Simulation summary

We ran DFT (r2SCAN) on cubic Mn3Rh4Sc (space group No. 229) and found that its occupation n_3d per Sc atom is 1.9, its occupied Sc 3d band centre relative to E_F is -2.71 eV, its occupation n_3d per Mn atom is 5.5, its occupied Mn 3d band centre relative to E_F is -2.62 eV, its occupation n_4d per Rh atom is 8.5 and its occupied Rh 4d band centre relative to E_F is -2.43 eV.
We ran r2SCAN+rVV10 on Ti3P2S8 (space group P-3m1) and found that its occupation n_3d per Ti atom is 2.7, its occupied Ti 3d band centre relative to E_F is -3.28 eV, its occupation n_3p per P atom is 2.8, its occupation n_3p per S atom is 4.5 and its occupied S 3p band centre relative to E_F is -4.14 eV.
We ran r2SCAN+rVV10 on monoclinic C10H16ClCuN4S2 (space group No. 15) and found that its occupation n_2p per N atom is 3.0, its DOS-weighted average of E − E_VBM over occupied N 2p states is -6.88 eV, its occupation n_1s per H atom is 0.6, its DOS-weighted average of E − E_VBM over occupied H 1s states is -6.73 eV, its occupation n_3d per Cu atom is 9.8 and its DOS-weighted average of E − E_VBM over occupied Cu 3d states is -0.90 eV.
We ran DFT (r2SCAN) on CaGa2 (space group Imma) and found that its occupation n_4s per Ga atom is 1.2, its occupied Ga 4s band centre relative to E_F is -6.92 eV, its occupation n_4p per Ga atom is 2.5 and its occupied Ga 4p band centre relative to E_F is -3.13 eV.
When hexagonal Al3Sb3Zr10 (space group No. 189) is calculated with DFT (r2SCAN), the occupation n_5p per Sb atom is 3.5 and the occupied Sb 5p band centre relative to E_F is -3.73 eV.
We ran r2SCAN+U on trigonal CoLaO6Te (space group No. 149) and found that its occupation n_5s per Te atom is 0.7, its DOS-weighted average of E − E_VBM over occupied Te 5s states is -9.30 eV, its occupation n_5p per Te atom is 1.2, its DOS-weighted average of E − E_VBM over occupied Te 5p states is -5.52 eV, its occupation n_2p per O atom is 4.9 and its DOS-weighted average of E − E_VBM over occupied O 2p states is -2.71 eV.
We ran r2SCAN+rVV10 on hexagonal Mo2Se2Te4W (space group No. 187) and found that its occupation n_5d per W atom is 4.9, its DOS-weighted average of E − E_VBM over occupied W 5d states is -3.22 eV, its occupation n_4d per Mo atom is 5.5, its DOS-weighted average of E − E_VBM over occupied Mo 4d states is -2.23 eV, its occupation n_5s per Te atom is 1.8 and its DOS-weighted average of E − E_VBM over occupied Te 5s states is -11.26 eV.
When triclinic AuBa4Mg (space group No. 2) is calculated with DFT (r2SCAN), the occupation n_5p per Ba atom is 6.0, the DOS-weighted average of E − E_VBM over occupied Ba 5p states is -14.55 eV, the occupation n_5d per Au atom is 9.8 and the DOS-weighted average of E − E_VBM over occupied Au 5d states is -4.65 eV.
We ran DFT (r2SCAN) on FePt5 (space group Amm2) and found that its occupation n_3d per Fe atom is 6.4, its occupied Fe 3d band centre relative to E_F is -3.83 eV, its occupation n_5d per Pt atom is 9.0 and its occupied Pt 5d band centre relative to E_F is -3.46 eV.
We ran DFT (r2SCAN) on Pt2HfSi (space group Cmcm) and found that its occupation n_5d per Pt atom is 8.9, its occupied Pt 5d band centre relative to E_F is -4.59 eV, its occupation n_5d per Hf atom is 3.0, its occupied Hf 5d band centre relative to E_F is -3.50 eV, its occupation n_3p per Si atom is 3.0 and its occupied Si 3p band centre relative to E_F is -5.16 eV.
We ran DFT (r2SCAN) on Hg3SnSe2F6 (space group C2/m) and found that its occupation n_5d per Hg atom is 9.9, its DOS-weighted average of E − E_VBM over occupied Hg 5d states is -4.86 eV, its occupation n_5s per Sn atom is 0.5, its DOS-weighted average of E − E_VBM over occupied Sn 5s states is -6.30 eV, its occupation n_5p per Sn atom is 0.7 and its DOS-weighted average of E − E_VBM over occupied Sn 5p states is -3.81 eV.
When rhombohedral CdIn4MgSe8 (space group No. 160) is calculated with r2SCAN+rVV10, the occupation n_4d per Cd atom is 10, the DOS-weighted average of E − E_VBM over occupied Cd 4d states is -7.83 eV, the occupation n_5s per In atom is 1.0, the DOS-weighted average of E − E_VBM over occupied In 5s states is -5.68 eV, the occupation n_5p per In atom is 1.6 and the occupation n_4p per Se atom is 4.7.
When CrNi4Zn3 (space group P4/mmm) is calculated with DFT (r2SCAN), the occupation n_3d per Cr atom is 5.1, the occupied Cr 3d band centre relative to E_F is -2.15 eV, the occupation n_3d per Ni atom is 9.0, the occupied Ni 3d band centre relative to E_F is -1.81 eV, the occupation n_3d per Zn atom is 10 and the occupied Zn 3d band centre relative to E_F is -7.42 eV.
We ran r2SCAN+U+rVV10 on trigonal Br6InNiTl (space group No. 149) and found that its occupation n_6s per Tl atom is 2.0, its DOS-weighted average of E − E_VBM over occupied Tl 6s states is -3.39 eV, its occupation n_6p per Tl atom is 0.8, its occupation n_3d per Ni atom is 8.3, its DOS-weighted average of E − E_VBM over occupied Ni 3d states is -3.68 eV and its occupation n_5s per In atom is 0.9.
When orthorhombic Bi2RhSr (space group No. 71) is calculated with r2SCAN+rVV10, the occupation n_4d per Rh atom is 8.6, the occupied Rh 4d band centre relative to E_F is -2.29 eV, the occupation n_6s per Bi atom is 1.8, the occupied Bi 6s band centre relative to E_F is -11.24 eV, the occupation n_6p per Bi atom is 3.6 and the occupied Bi 6p band centre relative to E_F is -3.02 eV.
When BiSb2Te4 (space group R-3m) is calculated with r2SCAN+rVV10, the occupation n_5p per Sb atom is 2.9, the occupied Sb 5p band centre relative to E_F is -4.11 eV, the occupation n_5s per Te atom is 1.9, the occupied Te 5s band centre relative to E_F is -11.82 eV, the occupation n_5p per Te atom is 4.2 and the occupied Te 5p band centre relative to E_F is -3.39 eV.
We ran r2SCAN+U+rVV10 on Cs2KFeCl6 (space group Fm-3m) and found that its occupation n_3p per Cl atom is 5.7 and its DOS-weighted average of E − E_VBM over occupied Cl 3p states is -1.15 eV.
When orthorhombic Co2La6Sb (space group No. 71) is calculated with DFT (r2SCAN), the occupation n_5d per La atom is 2.3, the occupied La 5d band centre relative to E_F is -1.58 eV, the occupation n_4f per La atom is 0.2, the occupied La 4f band centre relative to E_F is -1.28 eV, the occupation n_3d per Co atom is 7.9 and the occupied Co 3d band centre relative to E_F is -1.55 eV.
When hexagonal BaIn2LaPd4 (space group No. 187) is calculated with DFT (r2SCAN), the occupation n_5p per Ba atom is 6.0, the occupied Ba 5p band centre relative to E_F is -13.77 eV, the occupation n_5d per La atom is 2.0, the occupied La 5d band centre relative to E_F is -2.54 eV, the occupation n_4f per La atom is 0.2 and the occupied La 4f band centre relative to E_F is -2.46 eV.
We ran DFT (r2SCAN) on hexagonal BaCuPt (space group No. 187) and found that its occupation n_5p per Ba atom is 6.0, its occupied Ba 5p band centre relative to E_F is -13.44 eV, its occupation n_5d per Pt atom is 9.4, its occupied Pt 5d band centre relative to E_F is -2.69 eV, its occupation n_3d per Cu atom is 9.8 and its occupied Cu 3d band centre relative to E_F is -2.64 eV.
When tetragonal Au31Mn9 (space group No. 83) is calculated with DFT (r2SCAN), the occupation n_3d per Mn atom is 5.4, the occupied Mn 3d band centre relative to E_F is -3.52 eV, the occupation n_5d per Au atom is 9.7 and the occupied Au 5d band centre relative to E_F is -4.68 eV.
We ran r2SCAN+rVV10 on monoclinic C6H3N5 (space group No. 14) and found that its occupation n_2p per C atom is 2.7, its DOS-weighted average of E − E_VBM over occupied C 2p states is -4.95 eV, its occupation n_1s per H atom is 0.7, its DOS-weighted average of E − E_VBM over occupied H 1s states is -5.67 eV, its occupation n_2p per N atom is 3.2 and its DOS-weighted average of E − E_VBM over occupied N 2p states is -3.82 eV.
When hexagonal AuErIn (space group No. 189) is calculated with DFT (r2SCAN), the occupation n_5p per In atom is 2.4 and the occupied In 5p band centre relative to E_F is -2.93 eV.
We ran r2SCAN+rVV10 on orthorhombic Cs2MgTe4Ti (space group No. 70) and found that its occupation n_5p per Te atom is 4.9 and its DOS-weighted average of E − E_VBM over occupied Te 5p states is -1.63 eV.
When orthorhombic BaIn2Ir (space group No. 63) is calculated with DFT (r2SCAN), the occupation n_5p per Ba atom is 5.9, the occupied Ba 5p band centre relative to E_F is -13.60 eV, the occupation n_5d per Ir atom is 8.3, the occupied Ir 5d band centre relative to E_F is -2.03 eV, the occupation n_5s per In atom is 1.3 and the occupied In 5s band centre relative to E_F is -5.58 eV.
When hexagonal Co3Ge2In (space group No. 191) is calculated with DFT (r2SCAN), the occupation n_4s per Ge atom is 1.5, the occupied Ge 4s band centre relative to E_F is -9.20 eV, the occupation n_4p per Ge atom is 2.9 and the occupied Ge 4p band centre relative to E_F is -4.06 eV.
When tetragonal Ir2Si2Zr (space group No. 129) is calculated with DFT (r2SCAN), the occupation n_4d per Zr atom is 3.0, the occupied Zr 4d band centre relative to E_F is -2.45 eV, the occupation n_5d per Ir atom is 8.1, the occupied Ir 5d band centre relative to E_F is -3.78 eV, the occupation n_3p per Si atom is 2.8 and the occupied Si 3p band centre relative to E_F is -4.63 eV.
We ran DFT (r2SCAN) on orthorhombic CsNO3Os (space group No. 62) and found that its occupation n_2p per N atom is 3.6 and its DOS-weighted average of E − E_VBM over occupied N 2p states is -1.37 eV.
We ran r2SCAN+rVV10 on orthorhombic Se4SnSrZn (space group No. 40) and found that its occupation n_3d per Zn atom is 10, its DOS-weighted average of E − E_VBM over occupied Zn 3d states is -6.05 eV, its occupation n_5s per Sn atom is 1.3, its DOS-weighted average of E − E_VBM over occupied Sn 5s states is -7.77 eV, its occupation n_5p per Sn atom is 2.1 and its occupation n_4p per Se atom is 4.9.
We ran DFT (r2SCAN) on trigonal F6GeTl2 (space group No. 164) and found that its occupation n_4p per Ge atom is 0.7, its DOS-weighted average of E − E_VBM over occupied Ge 4p states is -4.65 eV, its occupation n_2p per F atom is 5.6 and its DOS-weighted average of E − E_VBM over occupied F 2p states is -2.61 eV.
We ran DFT (r2SCAN) on tetragonal AgGa2Sr5 (space group No. 140) and found that its occupation n_4d per Ag atom is 9.9, its occupied Ag 4d band centre relative to E_F is -4.68 eV, its occupation n_4s per Ga atom is 1.5, its occupied Ga 4s band centre relative to E_F is -5.69 eV, its occupation n_4p per Ga atom is 3.1 and its occupied Ga 4p band centre relative to E_F is -1.11 eV.
When Sr6Pd5O15 (space group C2) is calculated with DFT (r2SCAN), the occupation n_4d per Pd atom is 8.0, the DOS-weighted average of E − E_VBM over occupied Pd 4d states is -3.95 eV, the occupation n_2p per O atom is 5.0 and the DOS-weighted average of E − E_VBM over occupied O 2p states is -3.14 eV.